DFT results

With r2SCAN, we obtain for Pd_{Al} in aluminium nitride (spin magnetic moments of 1 and 0 μB in charge states -2 and -3, respectively) a mass-weighted displacement ΔQ between the charge states (-2/-3) of 4.58 amu^½ Å and a largest displacement of an atom between the charge states (-2/-3) of 0.39 Å.

Calculations on V_In near the Al₂O₃/In₀.₅Ga₀.₅As(110) interface (7.0 Å deep in In₀.₅Ga₀.₅As at the lower interface 2, In₀.₅Ga₀.₅As(110)/Al₂O₃, 4 As neighbours) with TASK (remark: one site in one model; the same calculation in HSE06 missed its lab check) yield an effective correlation energy U (charge -1) of -0.04 eV and an effective correlation energy U (charge -2) of 0.37 eV.

Calculations on ZnO (P63mc) with V on 2.78% of the Zn sites (1.2×10²¹ cm⁻³) (periodic array of neutral dopants, at the undoped r2SCAN lattice, no spin-orbit coupling) with TASK on r2SCAN geometries (remark: not checked against measurements) yield a magnetic moment per dopant of 2.09 μB, a magnetic moment on V of 1.99 μB and a magnetic moment on V's neighbors of -0.11 μB.

With optB88-vdW on rev-vdW-DF2 geometries, we obtain for an ordered monolayer of the phosphonic acid C7H9O3P (R-PO(OH)2 → RPO3H* + ½ H2, R = benzyl) on bare Au(111) (remark: not checked against measurements; without the herringbone reconstruction; a small difference, which magnifies errors) a reaction energy per added molecule (on going from 3.43 to 3.92 per nm², negative if favourable) of -0.5 eV and a reaction energy per added molecule (on going from 3.92 to 4.58 per nm², negative if favourable) of -1.2 eV.

With RPBE//r2SCAN+rVV10, we obtain for the reaction O(surface) + 2 HF(g) → 2 F(surface) + H2O(g) on α-quartz SiO₂(0001) with 9.7 F per nm², after replacing 0.7 O per nm² by 2 F each (1.44 nm² supercell) (remark: not checked against measurements) a mean reaction energy (from zero up to this coverage) of -0.58 eV.

With optB86b-vdW, we obtain for a 6-layer stack of WSe2 in AbA BcB AbA BcB CaC BcB stacking (sites lettered from the bottom, anions in capitals) (remark: not checked against measurements) a lattice constant (fixed at the lone layer's) of 3.297 Å, an electrostatic potential step (vacuum above minus below) of -50.8 mV and an out-of-plane 2D polarization (positive upward) of -0.450 pC/m.

With RPBE//rev-vdW-DF2, we obtain for the cleavage of CCCHC(CF)O* into CCCHC(C)O* and F* on the Al/Cu-terminated (101) surface of θ-phase CuAl₂ (remark: not checked against measurements) a reaction energy (each species adsorbed separately) of -2.03 eV.

Calculations on the removal of one surface atom as Rh(g) on initially clean Rh(111) after adsorption of 16.1 O atoms per nm² (0.75 nm² supercell) with RPBE//r2SCAN+rVV10 (remark: not checked against measurements; an upper bound; its electronic state is in doubt; r2SCAN+rVV10's magnetism here may be an artefact) yield a removal energy (at the easiest site found, with any ligands taken from the surface) of 5.48 eV.

Calculations on the O atom (of those within 4 Å) whose 1s level changes most at an O vacancy (charge 0) in amorphous Ga-Zn mixed oxide with a molar Ga-to-Zn ratio of 1:1 with HSE06 ΔSCF on r2SCAN geometries (remark: not checked against measurements; a learned potential made the glass; some sites include a lasting rearrangement of the glass) yield a core-level O 1s binding-energy shift (relative to its element's mean in the defect-free film, mean over 32 sites) of -0.10 eV, a core-level O 1s binding-energy shift (relative to its element's mean in the defect-free film, lowest of 32 sites) of -1.17 eV, a core-level O 1s binding-energy shift (relative to its element's mean in the defect-free film, highest of 32 sites) of 0.76 eV, a scatter (1σ) of the core-level O 1s binding-energy shift (over 32 sites) of 0.47 eV, a core-level O 1s binding-energy shift (relative to its element's mean in the defect-free film, mean over the 10 sites where it's bonded to 2 Ga and 1 Zn) of 0.00 eV and a core-level O 1s binding-energy shift (relative to its element's mean in the defect-free film, mean over the 6 sites where it's bonded to 2 Ga and 2 Zn) of 0.22 eV.

With r2SCAN, we obtain for zirconium(III) nitride in Fm3̄m (tensile loading in the [110] direction, uniaxial stress state) (remark: past the first instability in r2SCAN) a transverse strain (perpendicular to the load and to [001], at 37.5% tensile strain) of -5.5 %, a transverse strain (perpendicular to the load and to [001], at 40% tensile strain) of -5.3 %, a transverse strain (perpendicular to the load and to [001], at 42.5% tensile strain) of -5.0 % and a transverse strain (perpendicular to the load and to [001], at 45% tensile strain) of -4.6 %.

With RPBE ΔSCF on r2SCAN+rVV10 geometries, we obtain for an Al atom (bonded to 3 C, and to N of the surface) of intact adsorbed AlMe3 on NH-terminated TiN(111) (1 ML of NH on the sites of the next N layer) (adsorbed at an areal density of 1.08/nm²) (remark: not checked against measurements; an idealized termination; the hole is probably overscreened in this small cell) a core-level Al 2p3/2 binding-energy shift (relative to Al bonded to 3 C in gaseous AlMe3, after adding the adsorbate-free surface's work function) of -4.28 eV.

With r2SCAN, we obtain for a Ga atom (bonded to 5 O; 3.91 Å from the defect) (the lower in coupling of 2 such) at an O vacancy holding two H (charge +2; as one H on metal and a hydroxyl; the missing O was bonded to 1 In and 2 Ga; nearest metals Ga at 1.9 Å, In at 2.1 Å, Ga at 2.5 Å, In at 3.1 Å and Ga at 3.5 Å) in amorphous In-Ga-Zn oxide (In:Ga:Zn = 2:3:1) (remark: such values missed their lab check; a learned potential made the glass) a quadrupole coupling C_Q of ⁷¹Ga of -13.7 MHz and a field-gradient asymmetry η of 0.21.

With HSE06-D3(BJ)//r2SCAN+rVV10, we obtain for the reaction N-W(NtBu)2(NMe2)* + NH3 + NH3 → N-W(NtBu)2(NH2)* + HNMe2 + NH3 (co-reactant's ligand exchange; following N-H* + W(NtBu)2(NMe2)2 → N-W(NtBu)2(NMe2)* + HNMe2; the grafted W is bonded to one NH of the surface) on NH₂/NH-terminated β-Si₃N₄(0001) (6.0 and 6.0 nm⁻², respectively) (cell area 1.50 nm²) (remark: not checked against measurements) a co-adsorption energy of both molecules before reaction (negative if bound) of -0.75 eV, a reaction energy (from the separated reactants to the separated products) of 0.36 eV, a reaction energy (from the separated reactants to the separated products, at the best site found) of 0.24 eV, a reaction energy (from the separated reactants to the adsorbed products, before desorption) of 0.43 eV and a desorption energy of both gaseous products of -0.07 eV.

With ωB97M-V//ωB97X-D3(BJ), we obtain for the gas-phase dissociation MgCp2(NH3) → MgCp(NH3) + Cp (remark: not checked against measurements) a bond dissociation energy at 0 K of 3.51 eV.

Calculations on the band of the bend of CH bonded to C and Si (the higher in wavenumber of 2 such; one mode per cell) at the reacting site after the step C2H2(g) → C2H2* (at the two atoms of one dimer (bare Si and bare Si)) on Si(001)-(2×1) slab with the remaining surface sites passivated by hydrogen (2.4 nm² surface cell) with PBEsol (remark: not checked against measurements; the product may have lower forms) yield an infrared intensity (per cell, field normal to the surface) of 0.0 km/mol.

With LAK on r2SCAN geometries, we obtain for a Ga atom (bonded to 4 O; 3.56 Å from the defect) at interstitial H (charge +1; as a hydroxyl; nearest metals Ga at 2.4 Å, Ga at 2.5 Å, Ga at 2.8 Å, Ga at 3.0 Å and Ga at 3.1 Å) in amorphous Ga2O3 (remark: such values missed their lab check; a learned potential made the glass; includes a lasting rearrangement of the glass) a quadrupole coupling C_Q of ⁷¹Ga of 22.0 MHz.

With HSE06, we obtain for a nearest-neighbor Zr_{Hf}–Ta_{Hf} pair in baddeleyite-type hafnium(IV) oxide (charge 0, spin 1/2, about C1 symmetry, nucleus: Ta with 7 O at 2.01 to 2.23 Å, part of the defect and with the most spin) (remark: transition-metal guests' couplings missed their lab check; much of the isotropic part may be the PAW potential's error; the PAW potential made test molecules' isotropic parts too large; the orbital term is left out, and may be large; the isotropic part lacks core polarization; in a test radical the isotropic part was over 25% off the all-electron value) an isotropic ¹⁸¹Ta hyperfine coupling a of -460 MHz.

With r2SCAN, we obtain for an O atom (bonded to 3 In and 1 Zn; 3.67 Å from the defect) at interstitial H (charge +1; as a hydroxyl; nearest metals Zn at 2.4 Å, In at 2.8 Å, In at 2.8 Å, In at 2.9 Å and In at 3.2 Å) in amorphous In-Zn mixed oxide with a molar In-to-Zn ratio of 2:1 (remark: such values missed their lab check; a learned potential made the glass) a quadrupole coupling C_Q of ¹⁷O of 2.25 MHz and a field-gradient asymmetry η of 0.88.

Calculations on an O atom (neighbours Zn at 2.04 Å (which has 4 O), In at 2.07 Å (6 O), In at 2.24 Å (5 O), In at 2.29 Å (5 O); 2.71 Å from the defect) at an O vacancy (charge 0; the missing O was bonded to 3 In; nearest metals In at 1.3 Å, In at 1.9 Å, In at 2.6 Å, In at 3.6 Å and Zn at 3.8 Å) in amorphous In-Ga-Zn-O (In:Ga:Zn = 3:1:2) (1 eV broadening, energies calibrated against the measured ZnO peak) with r2SCAN with a full core hole (remark: not checked against measurements; a learned potential made the glass) yield a peak cross-section of the O K-edge absorption (1st of 3 peaks) of 0.82 Mb, a peak cross-section of the O K-edge absorption (2nd of 3 peaks) of 0.88 Mb and a peak cross-section of the O K-edge absorption (3rd of 3 peaks) of 0.46 Mb.

With DD-RSH-CAM, we obtain for Mn_{Si} in silicon carbodiimide nitride in Aea2 (remark: a charge may not be stable; the carriers may be the host's own; this method missed its lab check) a highest stable charge of 3 e.

Calculations on Cl on O's site in amorphous Ga-Zn oxide (Ga:Zn = 2:1) (mean over sites, Fermi level at the conduction band minimum, against ½Cl2 and ½O2) with HSE06 (relaxed in HSE06) (remark: a learned potential made the glass; not checked against measurements; some of its traps are shallow in r2SCAN, and may ionise in a larger cell) yield a formation energy (charge -1) of 2.88 eV.

Calculations on the In interstitial at the a-SiO₂/a-InGaZnO₄ interface, structural model 2 (0.6 Å into the amorphous SiO2 from interface 1, bonded to 6 O at charge +3, bonded to 6 O at charge +1, Fermi level at the VBM of amorphous InGaZnO4, against tetragonal In) with HISS (remark: one site in one model; a hybrid's energy for a metal is a doubtful reference; not checked against measurements) yield a formation energy (charge +2) of -5.06 eV and a formation energy (charge +1) of -2.77 eV.

With TASK, we obtain for extra Ag atom at an interstitial site near the amorphous Al₂O₃/amorphous InGaZn₄O₇ interface (in a-InGaZn₄O₇, 0.1 Å from interface 1, nearest neighbours 4 O (q = +3) and 4 O + 1 Zn (q = +1)) (remark: one site in one model; shallow levels aren't counted; includes a wider rearrangement of the stack; the defect moves or rebonds away from this site) a stable charge across the gap of amorphous InGaZn4O7 of 1 e.

Calculations on a nearest-neighbor Y_{Zr}–N_{O} pair in monoclinic zirconium(IV) oxide in P2₁/c (charge -1, spin 1/2, on the O site with 4 Zr at a mean 2.21 Å, about C1 symmetry, nucleus: O with 2 Zr at 2.01 to 2.10 Å and 1 Y at 2.18 Å, 2.68 Å from the atom with the most spin) with PBEsol on HSE06 geometries (remark: this charge is never the stable one) yield an isotropic ¹⁷O hyperfine coupling a of -6.14 MHz, an axial ¹⁷O hyperfine coupling b (A∥ = a + 2b) of -6.45 MHz, a quadrupole coupling eQVzz/h of ¹⁷O of -0.99 MHz and a net spin on the atom (in its Voronoi cell) of 0.039 electrons.